MgCd2TeO6 (R3) by r2SCAN, averaged at 300 K → avg. mh* 2.51 m₀
As3CsGeO6 (R3m, rhombohedral) by r2SCAN, averaged at 300 K → avg. mh* 10.71 m₀
GeI4Sn (Pmm2, orthorhombic) by r2SCAN, averaged at 300 K → avg. mh* 0.54 m₀
I2Te4Zn5 (P-4m2, tetragonal) by r2SCAN, averaged at 300 K → avg. mh* 0.79 m₀
AsLi3Sb2Zn3 (Imm2, orthorhombic) by a calculation of effective masses (r2SCAN on HSE06's structure, without spin-orbit coupling) → avg. mh* 0.25 m₀, electron effective mass for density of states calculations 0.10 m₀, minimum directional electron effective mass 0.10 m₀, electron effective mass in the heaviest direction 0.11 m₀, energy separation to the next conduction band at the CBM 1.06 eV, DOS effective mass md* for holes 0.45 m₀
Pb2S4SbTl (Cm, monoclinic) by r2SCAN, averaged at 300 K → avg. mh* 1.06 m₀
AsISn (R3m, rhombohedral) by a calculation of effective masses (r2SCAN on HSE06+D3's structure, without spin-orbit coupling) → avg. mh* 0.62 m₀, electron effective mass for density of states calculations 0.56 m₀, minimum directional electron effective mass 0.20 m₀, electron effective mass in the heaviest direction 0.31 m₀, energy separation to the next conduction band at the CBM 1.39 eV, DOS effective mass md* for holes 1.77 m₀
BiBr6Cs2In (R-3, rhombohedral) by r2SCAN+rVV10, averaged at 300 K → avg. mh* 0.13 m₀